Simulation summary

- LaScO3 in No. 167: GGA-PBE (remark: doubtful) effective mass of electrons 1.25 m_0
- GeBi4Te7 in No. 164, +2% (0001) biaxial strain: rev-vdW-DF2 (remark: doubtful: the gap is so narrow that the bands may be inverted) effective mass of electrons 0.11 m_0 [measured: GeBi4Te7 (P-3m1): electron mass = 0.27 m_e (conductivity mass, strongly degenerate n-type, reflectivity)]